Computed values

formula  method  remark  ΔrH(298 K) [kJ mol⁻¹]
insertion channel of the gas-phase SiF2 + RhH(CO)4 reaction leading to Rh(SiHF2)(CO)4  PW6B95-D3(BJ)//ωB97X-D3(BJ)  the same calculation in ωB97M-V missed its lab check on transition metals' reaction enthalpies  -182.2
gas-phase reaction of CoCl2 with H2O giving the oxidative-addition product CoH(OH)Cl2  PW6B95-D3(BJ)//ωB97X-D3(BJ)  the same calculation in ωB97M-V missed its lab check on transition metals' reaction enthalpies; a species has a lower, rearranged form  243.0
PtF6 + CH3SH → Pt(CH3S)F5 + HF (gas-phase protonolysis)  CCSD(T)//ωB97X-D3(BJ)  the same calculation in ωB97M-V missed its lab check on transition metals' reaction enthalpies; a species has a lower, rearranged form; strong spin-orbit coupling is left out; a species is a high-lying triplet, not what would really form  -283.6
gas-phase reaction between Ti(CH3)Cl3 and atomic Cl yielding Ti(CH2)Cl3 and HCl by abstraction  r2SCAN-D4//ωB97X-D3(BJ)  the same calculation in ωB97M-V missed its lab check on transition metals' reaction enthalpies  -30.1